{"formula": "low-density a-InGaZnO4 (ρ = 4.75 g/cm³)", "case": "O atom (bonded to 3 In and 1 Zn; 3.02 Å from the defect) at an O vacancy holding one H (charge +1; as H on metal; the missing O was bonded to 1 In, 1 Ga and 1 Zn; nearest metals In at 2.0 Å, Zn at 2.0 Å, Ga at 3.4 Å, In at 3.6 Å and Zn at 4.1 Å)", "xc": "r2SCAN", "remark": "such values missed their lab check; a learned potential made the glass", "¹⁷O quadrupole coupling C_Q (eQV_zz/h) [MHz]": 2.43, "quadrupole asymmetry parameter η": 0.81}
{"formula": "amorphous SiO2 with 4.1×10¹⁴ OH/cm²", "case": "reaction [C2H3O2]* + HfCl4 → Cl* + [C2H3O2]HfCl3 at a full inhibitor layer of acetic acid (bound by AcOH + OH* → C2H3O2* + H2O; 3.4 per nm²), less one molecule per cell,, 1.45 nm² slab cell, gas phase at 10 Pa", "xc": "transition-state theory on rev-vdW-DF2//r2SCAN+rVV10", "remark": "not checked against measurements; one patch of a glass that a learned potential made; the slab has a lower form; with estimated vibrations", "log₁₀ of the net reaction rate per surface site (s⁻¹) at 150 °C, side reactions ignored": -5.4, "log₁₀ of the net reaction rate per surface site (s⁻¹) at 250 °C, side reactions ignored": -4.5, "log₁₀ of the net reaction rate per surface site (s⁻¹) at 350 °C, side reactions ignored": -3.9}